Simulation summary

HSE06 ΔSCF on r2SCAN geometries predicts that a Ga atom (neighbours O at 1.85, 1.93, 1.94 and 2.05 Å; H at 1.65 Å; nearest metal Zn at 2.70 Å; 1.65 Å from the defect) at interstitial H (charge -1; as H on metal; nearest metals Ga at 1.6 Å, In at 1.9 Å, Zn at 2.7 Å, Zn at 3.0 Å and Ga at 3.2 Å) in amorphous indium gallium zinc oxide with an atomic ratio of In:Ga:Zn = 2:1:3 (remark: not checked against measurements; a learned potential made the glass; usually not the lowest form at this charge; without the cell's charged background, about 0.2 eV higher per unit of positive charge) has a Ga 2p BE shift vs. mean Ga BE of the defect-free film of -0.33 eV.
r2SCAN ΔSCF gives a Ga atom (neighbours O at 1.87, 1.96, 1.97, 1.98 and 2.05 Å; nearest metal In at 3.04 Å; 3.98 Å from the defect) at an O vacancy (charge +2; the missing O was bonded to 4 In; nearest metals In at 2.0 Å, In at 2.3 Å, In at 2.3 Å, In at 2.4 Å and Ga at 3.8 Å) in amorphous In-Ga-Zn oxide (In:Ga:Zn = 2:3:1) (remark: not checked against measurements; a learned potential made the glass; includes a lasting rearrangement of the glass; without the cell's charged background, about 0.2 eV higher per unit of positive charge) a Ga 2p BE shift vs. mean Ga BE of the defect-free film of 0.36 eV.
PBEsol ΔSCF on HSE06 geometries predicts that a Ga atom (bonded to 4 N at 1.91 to 1.95 Å; 3.8 Å from the defect's centre; 1.0 Å into the GaN from the interface at the Ga face (0001) of GaN) at interstitial H (charge -1; 2.3 Å into the Al0.25Ga0.75N from the interface at the Ga face (0001) of GaN) in a stack of commensurately strained Al0.25Ga0.75N on (0001) GaN (remark: atoms' shifts narrowly missed their lab check; one small model of the interface; the alloy is an ordered stand-in) has a defect-induced shift in the Ga 2p binding energy of the same atom of -0.40 eV, a Ga 2p core-level shift in the initial-state approximation, with respect to the same atom in the absence of the defect of -0.39 eV and a final-state contribution to the Ga 2p core-level shift relative to the same atom without the defect of -0.01 eV.
HSE06 ΔSCF on r2SCAN geometries predicts that a Ga atom (with a share of the trapped electrons; neighbours O at 1.85, 1.87 and 1.91 Å; nearest metal In at 2.68 Å; 3.06 Å from the defect) at an O vacancy holding one H (charge -1; as H on metal; the missing O was bonded to 1 In, 2 Ga and 1 Zn; nearest metals Zn at 1.9 Å, Ga at 1.9 Å, In at 2.5 Å, Ga at 2.9 Å and Ga at 3.1 Å) in amorphous InGaZnO4 (a-InGaZnO4) (remark: not checked against measurements; a learned potential made the glass; it may ionize in a larger cell; metals trap two of the electrons, and in HSE06 such forms are almost never as stable as charge +1; includes a lasting rearrangement of the glass; without the cell's charged background, about 0.2 eV higher per unit of positive charge) has a Ga 2p BE shift vs. mean Ga BE of the defect-free film of -0.85 eV.
r2SCAN ΔSCF predicts that a Ga–Ga defect pair (Ga_Al–Ga_Al) in alpha-Al2O3 (#167) (charge 0, atom: Ga with 6 O at 1.90 to 2.05 Å, part of the defect) (remark: such values missed their lab check, which had only other elements) has a Ga 2p XPS chemical shift vs. Ga on the Al site (q = 0) of -0.06 eV, an initial-state contribution to the Ga 2p core-level shift relative to substitutional Ga on the Al site in charge state 0 of -0.06 eV and a final-state screening term in ΔEB(Ga 2p) relative to Ga_Al(q = 0) of 0.00 eV.
HSE06 ΔSCF on r2SCAN geometries gives a Ga atom (neighbours O at 1.84, 1.85 and 1.86 Å; H at 1.62 Å; nearest metal Zn at 3.01 Å; 1.62 Å from the defect) at an O vacancy holding one H (charge +1; as H on metal; the missing O was bonded to 2 Ga and 1 Zn; nearest metals Ga at 1.7 Å, Zn at 2.0 Å, Ga at 2.9 Å, Zn at 3.1 Å and Ga at 3.4 Å) in a-Ga-Zn-O (cation ratio Ga:Zn = 1:5) (remark: not checked against measurements; a learned potential made the glass; without the cell's charged background, about 0.2 eV higher per unit of positive charge) a Ga 2p BE shift vs. mean Ga BE of the defect-free film of 0.47 eV.
HSE06 ΔSCF predicts that a Ga atom (bonded to 3 N at 1.87 to 1.89 Å; 3.2 Å from the defect's centre; 1.1 Å into the GaN from the interface at the Ga face (0001) of GaN) at an O vacancy with added H (charge +1; 0.9 Å into the amorphous SiO2 from the interface at the Ga face (0001) of GaN) in a stack of SiO2/GaN (polar faces) (remark: atoms' shifts narrowly missed their lab check; one small model of the interface) has an EB(Ga 2p) − ⟨EB⟩(Ga 2p inside defect-free GaN) of 1.48 eV.
HSE06 ΔSCF on r2SCAN geometries gives a Ga atom (with a share of the trapped electrons; neighbours O at 1.84, 1.89 and 1.94 Å; nearest metal Ga at 2.47 Å; 4.33 Å from the defect) at interstitial H (charge -1; as a hydroxyl; nearest metals Zn at 2.4 Å, Zn at 2.5 Å, Ga at 2.6 Å, Zn at 2.7 Å and Ga at 2.9 Å) in amorphous Ga-Zn oxide (Ga:Zn = 1:1) (remark: not checked against measurements; a learned potential made the glass; metals trap two of the electrons; without the cell's charged background, about 0.2 eV higher per unit of positive charge) a Ga 2p BE shift vs. mean Ga BE of the defect-free film of -0.74 eV.
LAK ΔSCF on r2SCAN geometries predicts that a Ga atom (neighbours O at 1.84, 1.84 and 1.88 Å; H at 1.55 Å; nearest metal Zn at 3.01 Å; 1.55 Å from the defect) at an O vacancy with one H 3.9 Å away (charge -1; as H on metal; the missing O was bonded to 2 Ga and 2 Zn; the metals nearest to the vacant site are Ga at 1.4 Å, Ga at 1.7 Å, Ga at 2.1 Å, Ga at 3.0 Å and Ga at 3.6 Å) in a-Ga-Zn-O (cation ratio Ga:Zn = 5:1) (remark: not checked against measurements; a learned potential made the glass; metals trap two of the electrons; without the cell's charged background, about 0.2 eV higher per unit of positive charge) has a Ga 2p BE shift vs. mean Ga BE of the defect-free film of -0.36 eV.
r2SCAN ΔSCF predicts that a Ga atom (with a share of the trapped electrons; neighbours O at 1.89, 1.89 and 1.94 Å; nearest metal In at 2.81 Å; 1.58 Å from the defect) at an O vacancy with one H 2.5 Å away (charge -1; as H on metal; the missing O was bonded to 3 In and 1 Ga; the metals nearest to the vacant site are Ga at 1.6 Å, In at 2.1 Å, In at 2.2 Å, In at 2.4 Å and In at 3.6 Å) in amorphous indium gallium zinc oxide with an atomic ratio of In:Ga:Zn = 10:1:1 (remark: not checked against measurements; a learned potential made the glass; the structure isn't a minimum in HSE06; metals trap two of the electrons, and in HSE06 such forms are almost never as stable as charge +1; without the cell's charged background, about 0.2 eV higher per unit of positive charge) has a Ga 2p BE shift vs. mean Ga BE of the defect-free film of -0.43 eV.
PBEsol ΔSCF on r2SCAN geometries predicts that a P–Li defect pair (P_N–Li_Ga) in GaN (charge -2, atom: Ga with 3 N at 1.96 Å and 1 P at 2.19 Å, 2.2 Å from the defect) (remark: such values missed their lab check, which had only other elements) has an EB(Ga 2p) − EB(Ga 2p, perfect crystal) of -0.99 eV.
HSE06 ΔSCF on r2SCAN geometries predicts that a Ga atom (with a share of the trapped electrons; neighbours O at 1.84, 1.89 and 2.00 Å; nearest metal Ga at 2.47 Å; 1.57 Å from the defect) at an O vacancy (charge 0; the missing O was bonded to 2 Ga; nearest metals Ga at 1.6 Å, Ga at 1.7 Å, Ga at 2.6 Å, In at 3.3 Å and In at 3.5 Å) in a-In-Ga-O (cation ratio In:Ga = 1:2) (remark: not checked against measurements; a learned potential made the glass) has a Ga 2p BE shift vs. mean Ga BE of the defect-free film of -0.28 eV.
PBEsol ΔSCF on HSE06 geometries gives a Ga atom (bonded to 1 H at 1.86 Å and 4 N at 1.97 to 2.02 Å; bonded to the added H; 5.8 Å into the Al0.25Ga0.75N from the interface at the metal face (0001) of Al0.25Ga0.75N) at interstitial H (charge -1; 5.1 Å into the Al0.25Ga0.75N from the interface at the metal face (0001) of Al0.25Ga0.75N) in a stack of Si3N4/Al0.25Ga0.75N (polar faces) (remark: atoms' shifts narrowly missed their lab check; one small model of the interface) an EB(Ga 2p) − ⟨EB⟩(Ga 2p inside defect-free Al0.25Ga0.75N) of -0.68 eV, an initial-state (IS) core-level shift ΔEIS of Ga 2p, with the mean binding energy inside the defect-free Al0.25Ga0.75N taken as zero of -0.68 eV and a core-hole relaxation part of the Ga 2p chemical shift with respect to the mean line inside the defect-free Al0.25Ga0.75N of 0.00 eV.
HSE06 ΔSCF on r2SCAN geometries predicts that a Ga atom (with a share of the trapped electrons; neighbours O at 1.86, 1.87 and 1.96 Å; nearest metal Zn at 2.46 Å; 1.39 Å from the defect) at an O vacancy (charge 0; the missing O was bonded to 1 Ga and 3 Zn; nearest metals Ga at 1.4 Å, Zn at 1.7 Å, Zn at 1.8 Å, Zn at 2.5 Å and Zn at 3.5 Å) in amorphous indium gallium zinc oxide with an atomic ratio of In:Ga:Zn = 1:3:6 (remark: not checked against measurements; a learned potential made the glass) has a Ga 2p BE shift vs. mean Ga BE of the defect-free film of -0.83 eV.
LAK ΔSCF on r2SCAN geometries gives a Ga atom (neighbours O at 1.81, 1.89 and 1.90 Å; H at 1.62 Å; nearest metal Ga at 2.98 Å; 1.62 Å from the defect) at an O vacancy holding one H (charge +1; as H on metal; the missing O was bonded to 1 Ga and 3 Zn; nearest metals Ga at 1.8 Å, Zn at 2.3 Å, Zn at 2.4 Å, Zn at 2.5 Å and Zn at 3.6 Å) in a-Ga-Zn-O (cation ratio Ga:Zn = 1:2) (remark: not checked against measurements; a learned potential made the glass; without the cell's charged background, about 0.2 eV higher per unit of positive charge) a Ga 2p BE shift vs. mean Ga BE of the defect-free film of 0.37 eV.
r2SCAN ΔSCF predicts that a Ga atom (with a share of the trapped electrons; neighbours O at 1.86, 1.91 and 1.98 Å; nearest metal Ga at 2.38 Å; 5.47 Å from the defect) at interstitial H (charge -1; as a hydroxyl; nearest metals Ga at 2.6 Å, Ga at 2.6 Å, Ga at 2.8 Å, Ga at 2.8 Å and In at 3.0 Å) in a-In-Ga-O (cation ratio In:Ga = 1:5) (remark: not checked against measurements; a learned potential made the glass; the structure isn't a minimum in HSE06; metals trap two of the electrons, and in HSE06 such forms are almost never as stable as charge +1; includes a lasting rearrangement of the glass; without the cell's charged background, about 0.2 eV higher per unit of positive charge) has a Ga 2p BE shift vs. mean Ga BE of the defect-free film of -0.21 eV.